{"compound": "KSb", "space_group": "P21/c", "method": "diffusion Monte Carlo on cohesion (with LDA's fixed nodes)", "DMC atomization energy per atom [eV/atom]": 2.27}
{"compound": "NaSi2N3", "space_group": "Cmc21", "method": "diffusion Monte Carlo on cohesion (with LDA's fixed nodes)", "DMC atomization energy per atom [eV/atom]": 5.39}
{"compound": "MgB2C6", "space_group": "P21/c", "method": "diffusion Monte Carlo on cohesion (with LDA's fixed nodes)", "DMC atomization energy per atom [eV/atom]": 6.62}
{"compound": "Cs3C2Br", "space_group": "Cm", "method": "diffusion Monte Carlo on cohesion (with LDA's fixed nodes)", "DMC atomization energy per atom [eV/atom]": 3.65}
{"compound": "Si2B11P", "space_group": "Cm", "method": "diffusion Monte Carlo on cohesion (with LDA's fixed nodes)", "DMC atomization energy per atom [eV/atom]": 5.82}
{"compound": "AlYCO", "space_group": "P63mc", "method": "diffusion Monte Carlo on cohesion (with LDA's fixed nodes)", "DMC atomization energy per atom [eV/atom]": 6.44}
{"compound": "Mg2BaP2", "space_group": "P-3m1", "method": "diffusion Monte Carlo on cohesion (with LDA's fixed nodes)", "DMC atomization energy per atom [eV/atom]": 3.45}
{"compound": "CaSi2B2O8", "space_group": "P-1", "method": "diffusion Monte Carlo on cohesion (with LDA's fixed nodes)", "DMC atomization energy per atom [eV/atom]": 6.40}
{"compound": "ZrHPO4F2", "space_group": "P-1", "method": "diffusion Monte Carlo on cohesion (with LDA's fixed nodes)", "DMC atomization energy per atom [eV/atom]": 5.57}
{"compound": "Sc4C3", "space_group": "I-43d", "method": "diffusion Monte Carlo on cohesion (with LDA's fixed nodes)", "DMC atomization energy per atom [eV/atom]": 5.97}
{"compound": "SbB3O6", "space_group": "C2", "method": "diffusion Monte Carlo on cohesion (with LDA's fixed nodes)", "DMC atomization energy per atom [eV/atom]": 6.04}
{"compound": "ZrKRb2SeClF4", "space_group": "I4mm", "method": "diffusion Monte Carlo on cohesion (with LDA's fixed nodes)", "DMC atomization energy per atom [eV/atom]": 4.50}
{"compound": "rock-salt SrTe", "space_group": "Fm-3m", "measured": "cohesive energy = 165 kcal/mol", "method": "diffusion Monte Carlo on cohesion (with LDA's fixed nodes)", "DMC atomization energy per atom [eV/atom]": 4.08}
{"compound": "BaSO4", "space_group": "P4/nmm", "measured": "BaSO4 (Pnma): cohesive energy = 2929 kJ/mol (298 K, enthalpy of atomisation at 298.15 K)", "method": "diffusion Monte Carlo on cohesion (with LDA's fixed nodes)", "DMC atomization energy per atom [eV/atom]": 5.01}
{"compound": "anti-bixbyite Be3P2", "method": "diffusion Monte Carlo on cohesion (with LDA's fixed nodes)", "DMC atomization energy per atom [eV/atom]": 3.63}
{"compound": "MgBaNaKI6", "space_group": "Cc", "method": "diffusion Monte Carlo on cohesion (with LDA's fixed nodes)", "DMC atomization energy per atom [eV/atom]": 2.98}
{"compound": "β-SrBr2", "space_group": "Fm-3m", "measured": "SrBr2 (P4/n): cohesive energy = 3.83 eV per atom (heats of formation)", "method": "diffusion Monte Carlo on cohesion (with LDA's fixed nodes)", "DMC atomization energy per atom [eV/atom]": 3.99}
{"compound": "ScPS4", "space_group": "P21/c", "method": "diffusion Monte Carlo on cohesion (with LDA's fixed nodes)", "DMC atomization energy per atom [eV/atom]": 4.20}
{"compound": "CaO", "measured": "cohesive energy = 1062 kJ/mol (standard enthalpy of atomisation)", "method": "diffusion Monte Carlo on cohesion (with LDA's fixed nodes)", "DMC atomization energy per atom [eV/atom]": 5.49}
{"compound": "Br3F5", "space_group": "Cm", "method": "diffusion Monte Carlo on cohesion (with LDA's fixed nodes)", "DMC atomization energy per atom [eV/atom]": 1.65}
{"compound": "Al3Be6Mg2CaN9", "space_group": "P63", "method": "diffusion Monte Carlo on cohesion (with LDA's fixed nodes)", "DMC atomization energy per atom [eV/atom]": 5.07}
{"compound": "orthorhombic BeSiN2", "method": "diffusion Monte Carlo on cohesion (with LDA's fixed nodes)", "DMC atomization energy per atom [eV/atom]": 5.90}
{"compound": "3C-SiC", "space_group": "F-43m", "measured": "cohesive energy = 6.15 eV per atom (zincblende)", "method": "diffusion Monte Carlo on cohesion (with LDA's fixed nodes)", "DMC atomization energy per atom [eV/atom]": 6.48}
{"compound": "β-B2O3", "measured": "B2O3 (phase not stated): cohesive energy = 3145.7 kJ/mol (298 K, enthalpy of atomisation at 298.15 K)", "method": "diffusion Monte Carlo on cohesion (with LDA's fixed nodes)", "DMC atomization energy per atom [eV/atom]": 6.71}